First-principles data

AM05 gives cubic BaSrZrSnO₆ (F4̄3m) (remark: doubtful: the cell and its end members may not have kept one structure) a formation energy referenced to the Fm3̄m phases of Ba₂ZrSnO₆ and Sr₂ZrSnO₆ of 3.610 meV/atom.